| Compound | Case | Functional | Remark | Result |
|---|---|---|---|---|
| CH3 adsorbed on Ir(111) already carrying 5.8 I adatoms per square nanometre | surface cell area 1.03 nm² | RPBE//rev-vdW-DF2 | the same calculation in rev-vdW-DF2 missed its lab check on clean surfaces | energy of adsorption (negative = exothermic) -1.38 eV; ΔΔE_ads vs. clean surface (positive = weaker binding) 0.31 eV |
| TiN(100) (clean surface) | reaction Mo(NtBu)2(NMe2)2 → Mo(NtBu)2(NMe2)* + NMe2* (Mo(NtBu)2(NMe2)2 = bis(tert-butylimido)bis(dimethylamido)molybdenum) at a full inhibitor layer of aniline (bound by aniline → C6H6N* + ½ H2; 4.5 per nm²), 1.78 nm² supercell | rev-vdW-DF2//r2SCAN+rVV10 | not checked against measurements; from a constrained structure, not a true saddle; its electronic state is in doubt | barrier height measured from the adsorbed state 5.78 eV |